Computed values

| compound | space group | case | theory | remark | result |
|---|---|---|---|---|---|
| tetragonal BiZnTi | I4/mmm | - | PET-OMat-S (machine-learned potential) | - | enthalpy of formation -0.15 eV/atom |
| tetragonal AgPd₂Zr | I4/mmm | - | DFT (LDA) | - | mean atomic volume 15.9 Å3/atom |
| 1T-HfS2 | P-3m1 | +1.5% shear strain between [1-100] and [11-20] | r²SCAN+D3(BJ) | - | theoretical direct band gap 2.186 eV |
| tetragonal CuAgHf | P4/nmm | - | DFT (r2SCAN) | - | mean atomic volume 16.7 Å3/atom |
| monoclinic AlNaSe₂ | C2 | uniaxially strained by +1.2% along [010] | hybrid DFT (HSE06) | - | theoretical Eg 3.66 eV |
| monoclinic BiScNa₂S₄ | P2/m | - | hybrid DFT (HSE06) | - | elastic Debye temperature θD 327.8 K |
| GeSi7 | Pmm2 | - | DFT (r2SCAN) | - | bulk modulus B0 94 GPa |
| Ta2AlW6Ti3 | Imm2 | - | SOGGA | - | enthalpy of formation -0.03 eV/atom |
| orthorhombic Pt₂Mn | Immm | - | r²SCAN+SOC | not the ground state | N(E) within ~0.2 eV of EF 0.958 states/eV per atom; largest local magnetic moment (spin contribution) 3.977 Bohr magnetons; largest magnitude of the atomic orbital moment μL 0.038 Bohr magnetons |
| orthorhombic NbAsS | Immm | keeping the NbPS lattice | BEEF-vdW | - | theoretical Eg 0.00 eV |
| tetragonal ordered Mo₀.₅W₀.₅S₃ | P4cc | - | rev-vdW-DF2 | - | theoretical Eg 0.88 eV |
| cubic AlFe₂Ti | Fm3̄m | - | DFT (LDA) | - | theoretical Eg 0.00 eV |